compound, symmetry, case, theory, result, measured
MgCdSe2, "Pna21, no. 33", -, r2SCAN+rVV10, mean atomic volume 27.2 Å³/atom, -
CaBeSi2As4, "I-4, no. 82", -, "AMSET without the carriers' screening of phonons (r2SCAN's bands fitted to HSE06's, with spin-orbit coupling)", "relative contribution of polar optical phonons to hole scattering in the pure crystal at 900 K 87 %; ratio of the maximum p-type power factor along the best axis to the worst-axis power factor at the same carrier concentration (AMSET, 900 K) 1.4; (S²σ)_max for hole doping along the highest-PF axis (AMSET, T = 900 K) 18.9 μW/(cm K²); σ (p = 10¹⁹ cm⁻³, 900 K, AMSET) 3 S/cm; hole drift mobility μ computed using AMSET at a carrier density of 10¹⁹ cm⁻³ and 900 K 2 cm2/V·s", -
LaMoO4(22-1) surface, "P21/c, no. 14", -, DFT-r2SCAN, ionization potential (IP) 4.10 eV, -
SrZn2As2, P-3m1, -, DD-r2SCANH with spin-orbit coupling, excess of the smallest direct bandgap over the fundamental bandgap at the DD-r2SCANH level 0.00 eV, -
HoFeC2, "Amm2, no. 38", -, DFT-r2SCAN, G 97 GPa; modulus of elasticity 242 GPa, -
ZnGeBiAs, R3m, -, r2SCAN+rVV10, magnetic moment per atom 0.00 Bohr magnetons per atom, -
Cs2CdSnSe4, "I-42m, no. 121", -, r2SCAN+rVV10, ρ 5.15 g cm⁻³; energy above the lowest-energy combination of other phases -7 meV per atom; crystal binding energy relative to isolated atoms 3.17 eV per atom, -
Mn2TiO4, "Imma, no. 74", -, r2SCAN+U, ρ 4.51 g cm⁻³; energy above the lowest-energy combination of other phases 25 meV per atom, "Mn2TiO4 (β, cubic spinel, Fd-3m): density = 4.49 g/cm³ (X-ray density)"
YB12, "Fm-3m, no. 225", -, anisotropic Eliashberg theory in r2SCAN, "Tc (anisotropic Eliashberg, r2SCAN, any SOC correction included) 0.0 K", -
TiSi2O6, C2/c, -, DFT-r2SCAN, ρ 3.17 g cm⁻³; energy above the lowest-energy combination of other phases 23 meV per atom; crystal binding energy relative to isolated atoms 6.53 eV per atom, -
Nb3C2, "Fddd, no. 70", -, DFT-r2SCAN, spectral width of the hyperbolic region 0.00 eV; chroma 2; L* colour parameter 77.2; a* 0.00; color coordinate b* 2; smallest eigenvalue of the plasma frequency tensor 2.31 eV, -
Y4TeS2, R-3m, (0001) surface, r2SCAN+rVV10, electron work function 3.94 eV, -